Computed values

According to r2SCAN, Ag2ZrF7 (C2/c, monoclinic) has a gap slope with pressure of -7.3 meV/GPa, a calculated gap slope with log volume of 0.43 eV, a calculated least direct gap slope with log volume of -0.70 eV, a log moment slope with log volume of 0.07 and a hydrostatic bulk modulus of 59.7 GPa.